Computed values

Compound; Functional; Shortest distance to an Pt atom at the most stable adsorption site [Å]; Height h at the preferred adsorption site, above the top atom of the clean surface [Å]; Bader charge in the most favourable adsorption site [e]; abs(m_s) of the adatom from Hirshfeld partitioning, lowest-energy adsorption site [μB]; ΔE(hcp − fcc) [eV]
a single Ru adatom on Pt(111) under 1.5% of biaxial compression; r2SCAN+rVV10; 2.48; 1.87; 0.55; 2.83; 0.077